formula, symmetry, functional, result
BaDy2CoO5, Immm, r2SCAN+U, energy of formation -3.2 eV/atom
ordered AgAlTe1.5Se0.5, C2, r2SCAN+rVV10, distance to the next valence band 0.14 eV
Mg2Pd8In, C2/m, r²SCAN, interband ε2 (3 eV) 10; interband ε2 (5 eV) 5.4
La2CuAgAs2O2, P-4m2, r²SCAN, states at the Fermi level 0.49 per eV per atom